Simulation summary

HfZrSSe3 (P3m1, no. 156), under biaxial strain of -1.5% in the (0001) plane by PBE+D3(BJ) => E(ε) − E(0) 5.070 meV/atom, mean in-plane stress σ_∥ (positive = tensile) -2.266 GPa
NaSi (C2/c, no. 15), under biaxial strain of +2.4% in the (001) plane by SevenNet-l3i5+D3(BJ) (machine-learned potential) => E(ε) − E(0) 2.784 meV/atom, mean in-plane stress σ_∥ (positive = tensile) 0.810 GPa
Bi2Os2O7 pyrochlore, under biaxial strain of -0.75% in the (001) plane by GGA-PBEsol => E(ε) − E(0) 1.504 meV/atom, mean in-plane stress σ_∥ (positive = tensile) -2.360 GPa
InGa3N3As (P3m1), +2.4% uniaxial strain along [0001] by GFN1-xTB (tight binding) => E(ε) − E(0) 3.367 meV/atom, uniaxial stress σ (positive in tension) 2.758 GPa
Re2VS4Se2, 2D sheet, under an in-plane biaxial strain of +1% by PET-OMAD-S (machine-learned potential) => E(ε) − E(0) 2.160 meV/atom, mean normal membrane stress (tension positive) 1.177 N/m
monoclinic Ba2BiTaO6, under biaxial strain of +1% in the (001) plane by PET-OMAD-S (machine-learned potential) => E(ε) − E(0) 1.705 meV/atom, mean in-plane stress σ_∥ (positive = tensile) 1.754 GPa
zinc-blende CdTe (F-43m, no. 216), +3.6% strain applied along the [001] axis by PBE+D3(BJ) => E(ε) − E(0) 2.694 meV/atom, uniaxial stress σ (positive in tension) 0.751 GPa
Mo2Se3Te (P3m1, no. 156), -0.5% strain applied along the [11-20] axis by LDA => E(ε) − E(0) 0.284 meV/atom, uniaxial stress σ (positive in tension) -0.859 GPa
Co3Ni4Cu (P3m1, no. 156), under biaxial strain of -2% in the (10-10) plane by EAM (force field) => E(ε) − E(0) 8.000 meV/atom, mean in-plane stress σ_∥ (positive = tensile) -5.876 GPa
Al4TeSe2S (P3m1, no. 156), under biaxial strain of -0.75% in the (0001) plane by CHGNet 0.3.0+D3(BJ) (machine-learned potential) => E(ε) − E(0) 0.749 meV/atom, mean in-plane stress σ_∥ (positive = tensile) -0.637 GPa
4H-ZnSe, +3.6% biaxial strain in (0001), no Poisson relaxation by GGA-PBEsol => E(ε) − E(0) 24.92 meV/atom, mean in-plane stress σ_∥ (positive = tensile) 4.743 GPa
TaNb2VO10 (Pm, no. 6), +2.4% strain along the [010] axis, no transverse cell relaxation by GGA-PBE => E(ε) − E(0) 6.454 meV/atom, uniaxial stress σ (positive in tension) 6.517 GPa